Calculated properties

- Ta0.5Nb0.5Ge2 (space group P6222), random alloy: r²SCAN enthalpy of mixing -0.9 meV per atom, regular-solution interaction parameter -0.011 eV per shared site, D_calc 9.70 g/cm3, departure of the cell volume from Vegard's law (positive if larger) 0.0 %
- rhombohedral Al4C3, (0001) face, outermost layer Al, subsurface C: r²SCAN theoretical surface electronic gap 1.70 eV
- monoclinic C12H6Br2Cu2FeN8 (space group C2/c), (001) face, outermost layer H, subsurface H, from the bulk band edges: r2SCAN+rVV10 electron affinity (EA) 3.43 eV
- aragonite CaCO3, native oxygen interstitial, growth conditions most conducive to defect formation: r2SCAN with HSE06 band edges formation energy for EF in the middle of the band gap 3.15 eV
- cubic ordered Ga0.875Al0.125P (space group F-43m), aluminum vacancy, growth conditions most conducive to defect formation: r2SCAN with HSE06 band edges (remark: further charges may be stable) defect formation energy of the +1 charge state for EF at the valence band edge 2.03 eV, defect formation energy of the 0 charge state for EF at the valence band edge 3.51 eV, defect formation energy of the -1 charge state for EF at the valence band edge 4.21 eV, defect formation energy of the -2 charge state for EF at the valence band edge 5.27 eV, defect formation energy of the -3 charge state for EF at the valence band edge 6.60 eV
- zircon-type HfSiO4, aluminum substituting for silicon: HSE (remark: further charges may be stable) ZPL energy for electron capture by the 0 charge state 6.57 eV, Franck–Condon shift for electron capture at charge 0 1.36 eV, mean phonon energy Eph for capture of an electron by the 0 charge state 61 meV, lower limit on the Huang–Rhys factor for electron capture by a center of charge 0 22.5, classical ΔEb for nonradiative electron capture at charge 0 4.99 eV, emission maximum assuming radiative electron capture by a center of charge 0 5.21 eV
- tetragonal CuRu2O6 (space group P42/mnm), (001) face, outermost layer RuO2, subsurface CuO2: r²SCAN vacuum work function 6.01 eV
- YAl0.875V0.125O3 (space group Pnma), randomly mixed alloy: r2SCAN+U E_form -3.67 eV atom⁻¹
- BAs, migration of the nitrogen interstitial, zinc-blende, q = -1: CCSD(T) embedded in RPA+ (remark: HSE06's own value at that k-point differs by 0.38 eV from that with the cell's usual sampling, so the defect's levels disperse or its state differs; The region's orbitals weren't clearly set apart from the rest in both structures, so the two regions may not be alike; this method missed its lab check) ΔEm for three-dimensional migration 1.50 eV
- Pd5SnAs (space group P4/mmm), (001) surface, ending in half a plane of As over 2 Pd: r²SCAN E_surf 1.15 J m⁻²
- tetragonal DyFe4Al8 (space group I4/mmm), (101) face, outermost layer Al, subsurface Al and Fe2Al2: r²SCAN vacuum work function 4.23 eV
- wurtzite AlN (space group P63mc), lithium-lithium pair (Li_{Al}–Li_{Al}): HSE (remark: Li_Al–Li_Al can rearrange into a lower defect; another spin is within 0.1 eV) net spin magnetic moment ms at defect charge -1 1 μ_B
- HfZrO4, neutral O vacancy (on the site with bonds of Hf 2.04, Hf 2.14, Zr 2.17 Å), ordered ferroelectric, charge 0: CCSD(T) embedded in RPA+ (remark: this method missed its lab check) E_form vs. ½ O2(g) 6.99 eV
- monoclinic Bi6ZnO7(PO4)2 (space group C2), lithium substituting for zinc, growth conditions most conducive to defect formation: r2SCAN with HSE06 band edges defect formation energy of the +2 charge state for EF at the valence band edge -0.61 eV, defect formation energy of the -1 charge state for EF at the valence band edge 2.11 eV
- monoclinic CaWF5 (space group C2/c), (11-1) face, outermost layer half a plane of W, subsurface 2 F, from the bulk band edges: r2SCAN+U ionization potential (IP) 5.72 eV
- orthorhombic La3SnN2 (space group Pmmn), (011) face, outermost layer Sn, subsurface La2N: r2SCAN+rVV10 vertical relaxation of surface tin (negative towards the centre of the slab) -0.17 angstrom
- triclinic Ba10Cu5O17 (space group P-1), (011) face, outermost layer Ba5O5, subsurface Cu5O7: r²SCAN vertical relaxation of surface barium (negative towards the centre of the slab) 0.01 angstrom, vertical relaxation of surface oxygen (negative towards the centre of the slab) -0.03 angstrom
- tetragonal K2SnBr6 (space group P4/mnc), (201) face, outermost layer half a plane of Br, subsurface half a plane of Br, half a plane of K2Br2, half a plane of Br, Sn, half a plane of Br and K2Br2, from the bulk band edges: HSE ionization potential (IP) 7.52 eV
- orthorhombic CaLaPtCu (space group Amm2), (001) face, outermost layer La, subsurface Pt: r²SCAN vacuum work function 2.48 eV
- orthorhombic ScTi2Sn (space group Cmcm), (110) face, outermost layer Sc, subsurface Ti: r²SCAN vacuum work function 3.60 eV
- cubic BaZn13 (space group Fm-3c), (111) face, outermost layer half a plane of Ba, subsurface 3 Zn: r²SCAN E_surf 1.11 J m⁻²
- LaLuO3 (space group Ia-3), randomly mixed alloy: r²SCAN E_form -3.73 eV atom⁻¹
- rhombohedral SmOF (space group R-3m), zirconium substituting for samarium: r2SCAN with HSE06 band edges number of unpaired electrons outside 4f shells in charge state +1 0.00, number of unpaired electrons outside 4f shells in charge state 0 1, number of unpaired electrons outside 4f shells in charge state -1 0.00
- triclinic ordered PbZr0.75Ti0.25O3 (space group P1), zirconium vacancy, crystallographic site 1a located at 0.14, 0.69, 0.37: r2SCAN with HSE06 band edges trap level Et − Ev (+1/-1) 0.78 eV, trap depth Ec − Et (+1/-1) 3.19 eV